Computed values

formula & space group & measured & theory & remark & E_f [eV per atom] \\
\hline
rhombohedral Sn2K2O3 & - & - & PBE+D3(BJ) & - & -1.52 \\
GaAlSb2 & R3m & - & MACE-MPA-0+D3(BJ) (machine-learned potential) & - & -0.10 \\
RhTi & P-6m2, #187 & RhTi (phase not stated): formation enthalpy -143 kJ/mol, or -0.741 eV/atom (calorimetry at 1400 K, high-temperature mixing calorimetry) & WC & doubtful: it includes the strain energy of another functional's geometry & -0.46 \\
pyrite-type OsS2 & Pa-3 & formation enthalpy -35 kcal/mol (298 K) & DFT-PBEsol & - & -0.51 \\
AgNa3C2O6 & P-6m2, #187 & - & DFT-r2SCAN & - & -1.62 \\
Pb2Sn2MgSe3Te2 & Cm, #8 & - & SevenNet-0 (machine-learned potential) & - & -0.55 \\
SnSi2CGe2 & Cm, #8 & - & DFT-PBE & - & 0.30 \\
CuPt-ordered In2PAs & R3m, #160 & - & DFT-PBEsol & - & -0.21 \\